Simulation summary

B2GP-PLYP-D3(BJ)//ωB97X-D3(BJ) run on gaseous CoH(chd), name: (1,3-cyclohexadiene)hydridocobalt (remark: not checked against measurements; spin-contaminated) finished: ionisation energy (vertical) = 7.35 eV, adiabatic IP (cation undergoes rearrangement) = 6.37 eV
HSE06-D3//r²SCAN+rVV10 run on HCOOH adsorbed on amorphous HfO2 with 6.7 OH per nm², coverage 0.84 per nm², reacted: split into CHO2 (on Hf) and H (on O), 1 O-H bond opened (remark: not checked against measurements; one small patch, and a learned potential made the glass; other products may be lower) finished: ΔE_ads, reactive, from the gas phase (exothermic < 0) = -1.29 eV
rev-vdW-DF2//r²SCAN+rVV10 run on amorphous SiO2 with 4.1 OH per nm², tetrakis(dimethylamido)hafnium adsorbed on a full inhibitor layer of butylphosphonic acid (bound by BuPO3H2 + OH* → PC4H10O3* + H2O; 3.4 per nm²), 1.45 nm² cell (remark: not checked against measurements; one patch of a glass that a learned potential made; the slab has a lower form) finished: non-dissociative adsorption energy (negative if bound) = -0.71 eV
optB88-vdW//rev-vdW-DF2 run on reaction Rh(EtCp)(chd)* + H* → Rh(chd)* + EtCpH* on Rh(111), EtCpH: 1-ethylcyclopentadiene, chd: 1,3-cyclohexadiene (remark: the same calculation in rev-vdW-DF2 missed its lab check; the path may rise further; only an estimate, as no saddle converged) finished: E_a relative to separately adsorbed reactants = 0.71 eV
r²SCAN+rVV10//rev-vdW-DF2 run on CO/β-Mo₂N(001) (mixed Mo/N termination) (remark: the same calculation in rev-vdW-DF2 missed its lab check) finished: adsorption energy, with more negative values meaning stronger binding = -2.15 eV, reaction energy to form it from the gases CH₄, H₂O and H₂ = 0.92 eV
r2SCAN run on rs-Al₀.₈₃Sc₀.₁₇N with 16.7 cation% In, zero external stress, random alloy modelled by one Al₃₂Sc₈In₈N₄₈ SQS (remark: the same calculation in HSE06 missed its lab check) finished: calculated energy gap (counting any defect levels) = 2.74 eV
optB88-vdW//rev-vdW-DF2 run on reaction Mo((CH3)3CN)2(N(CH3)2)2* → Mo((CH3)3CN)2(N(CH3)2)* + N(CH3)2* on Mo(110) precovered with 1.1 (CH3)3CN per nm², slab cell with a surface area of 1.75 nm² (remark: the same calculation in rev-vdW-DF2 missed its lab check on clean surfaces' barriers; the barrier may be far too high, as the top wasn't joined to the reactant; no saddle, as the path falls straight to the products) finished: E_max of the proposed path vs. gas-phase reactant = -3.97 eV
r2SCAN run on wurtzite Ga₀.₇₅Sc₀.₂₅N with 4.17% La on the cation sublattice, zero external stress, random alloy modelled by one Ga₃₄Sc₁₂La₂N₄₈ SQS (remark: not checked against measurements) finished: static dielectric constant in the c-plane, strain-clamped = 11.27, κ_33 (static, fixed strain) = 13.83
r²SCAN-D4//ωB97X-D3(BJ) run on gas-phase dissociative ionization e⁻ + TiCp(OH) → TiCp + OH⁺ + 2 e⁻ (remark: not checked against measurements; a ground state's spin is unsure) finished: thermochemical threshold E_th(0 K) = 18.45 eV
scalar-relativistic r²SCAN run on pair of neutral Rb and Ba atoms in vacuum, lowest state found, positive when the dipole vector (− to +) points toward Ba finished: net electric dipole at a pair distance of 1.4 Å = -0.75 D, net electric dipole at a pair distance of 1.5 Å = -0.60 D, net electric dipole at a pair distance of 1.6 Å = -0.27 D, net electric dipole at a pair distance of 1.8 Å = 0.30 D, net electric dipole at a pair distance of 2 Å = 0.25 D, net electric dipole at a pair distance of 2.2 Å = -1.46 D
rev-vdW-DF2//r²SCAN+rVV10 run on pyrrole adsorbed on β-Si3N4(0001) with 6.0 F and 6.0 NH per nm², adsorbed without dissociation, 0.67/nm² (remark: not checked against measurements) finished: E_ad (negative values indicate attraction to the surface) = -0.39 eV
optB86b-vdW on r²SCAN geometries run on Al₃Ti [#139], Na diffusing by the vacancy mechanism, substitutional on the Al site, paired with an Al vacancy, chemical potentials limited by the elemental phases or spontaneous vacancy formation, competing compounds neglected (remark: the same calculation in r2SCAN missed its lab check; an upper bound; diffusion in real samples may be far faster) finished: Q with thermal equilibrium vacancies (Ti-rich limit) = 2.75 eV, Q with thermal equilibrium vacancies (Al-rich limit) = 3.29 eV
scalar-relativistic r²SCAN run on pair of neutral C and W atoms in vacuum, ΔE = E_pair − ΣE_atom, lowest electronic state identified (remark: not checked against measurements; lacks spin-orbit coupling, which matters here) finished: interaction potential at an internuclear distance of 1.4 Å = -1.504 eV, interaction potential at an internuclear distance of 1.5 Å = -3.729 eV
HSE06 on r²SCAN geometries run on amorphous In-Ga-Zn-O (In:Ga:Zn = 4:2:3), In atom (bonded to 5 O; to 6 O without the defect; 2.70 Å from the defect) at an O vacancy (charge 0; the missing O was bonded to 3 In and 1 Zn; nearest metals Zn at 1.8 Å, In at 2.1 Å, In at 2.6 Å, In at 2.7 Å and Ga at 3.1 Å) (remark: such values missed their lab check, which had only other elements; a learned potential made the glass) finished: ¹¹⁵In C_Q = -186 MHz
PBE0-D3(BJ)//ωB97X-D3(BJ) run on ligand redistribution ScBr₃(g) + SiH₂Cl₂(g) → ScBr₂Cl(g) + SiH₂BrCl(g) (remark: not checked against measurements) finished: molar reaction enthalpy Δ_rH at T = 298 K = 5.2 kJ/mol
DD-r²SCAN run on hexagonal La2O3 [P-3m1], Zn on La's site, net spin 1 μB at charge 0 and 0 μB at charge -1 (remark: the same atoms are lower as another defect; the host itself traps this carrier about as well) finished: (0/-1) acceptor level above the valence band = 1.31 eV, (0/-1) acceptor level below the conduction band = 4.72 eV
rev-vdW-DF2 on r²SCAN+rVV10 geometries run on PSG with a 1:8 P:Si atomic ratio (modeled as Si₃₂P₄O₇₄), reaction Si-O + H2 → Si-H + H-O of one molecule with one Si-O bond, single 1.63 Å bond picked for low TS energy, attacked Si 4-fold coordinated by O, leaving O 2-fold coordinated by Si, bond angle at that O 132° (remark: the same calculation in r2SCAN+rVV10 missed its lab check on reaction energies; the glass is a bond-switching model) finished: ΔE_rxn (vs. free molecule + empty glass, negative = favourable) = 0.82 eV
LDA on r²SCAN+rVV10 geometries run on a free-standing (111) film of 5 cation layers cut from monoclinic (P21/c) ZrO2, at +3% biaxial strain, bare (remark: not checked against measurements) finished: E_surf (mean of both faces, relative to the equally strained crystal) = 1.59 J/m^2, E_rel (ref. bulk m-phase, P21/c, at zero strain) = 609.2 meV per cation, total energy of the uncleaved crystal at matching strain relative to that of undeformed monoclinic bulk (space group P21/c) = 88.5 meV per cation, vacuum-level difference ΔE_vac between the two sides (absolute value) = 0.00 eV
r²SCAN-D4//ωB97X-D3(BJ) run on electron-induced dipolar dissociation of gaseous SiH(OH)₃ into H⁻ and Si(OH)₃⁺ (remark: not checked against measurements) finished: thermochemical threshold E_th(0 K) = 10.06 eV
rev-vdW-DF2 run on adsorbed C₂H₂ on Ni–Si-terminated NiSi(010) (lattice constants ordered b < a < c) finished: d_min(C–Si), adsorbate C to surface Si = 1.86 Å, d_min(C–Ni), adsorbate C to surface Ni = 2.17 Å, internal C-H bond length of the adsorbate = 1.10 Å, length of the C–C bond in the adsorbed state = 1.39 Å
scalar-relativistic PBE0 run on an isolated pair of neutral Pd and Pt atoms, lowest electronic state found, head-on collision, by centre-of-mass energy (remark: not checked against measurements; lacks spin-orbit coupling, which matters here) finished: distance of closest approach at 1 eV = 1.923 Å, distance of closest approach at 3 eV = 1.840 Å, distance of closest approach at 10 eV = 1.675 Å, distance of closest approach at 30 eV = 1.469 Å, distance of closest approach at 100 eV = 1.211 Å
transition-state theory on optB88-vdW//r²SCAN+rVV10 run on bare copper(111), reaction [C4H9O3P]H* + Hf(NMe2)4 → [C4H9O3P]Hf(NMe2)3* + HNMe2 (Hf(NMe2)4 = tetrakis(dimethylamido)hafnium) at a full inhibitor layer of butylphosphonic acid (bound by BuPO3H2 → PC4H10O3* + ½ H2; 5.4 per nm²), 1.48 nm² periodic slab, gas held at 10 Pa (remark: not checked against measurements; from a constrained structure, not a true saddle; with estimated vibrations) finished: Arrhenius activation energy of the surface reaction starting from the adsorbed state at 250 °C = 2.61 eV, decadic logarithm of the rate coefficient in s⁻¹ for reaction out of the adsorbed state at 250 °C = -15.2, log10 of the fraction of impinging molecules that react at 250 °C = -28.2
r²SCAN+rVV10 run on non-crystalline InGaZnO₄ carrying 6.9 OH per nm² of surface, C atom (in C2H6Si; bonded to 3 H and Si; C-Si 1.86 Å) of the adsorbed product of the step O-H* + O-SiMe2(NMe2)* → (O)2SiMe2* + HNMe2 (earlier: SiMe2(NMe2)2 binds at O-H and loses NMe2 as HNMe2), adsorbed at a surface density of 0.86 × 10¹⁴ per cm² (remark: one small patch, and a learned potential made the glass; the surface is metastable, as it has a lower form; the product may have lower forms) finished: C–H bond length = 1.09 Å, height relative to the topmost heavy atom of the surface before adsorption = 2.2 Å
RPBE run on fcc Ag, vanadium on a lattice site finished: on-site magnetic moment of the solute = 2.9 Bohr magnetons, change in total magnetic moment due to the defect = 3.5 Bohr magnetons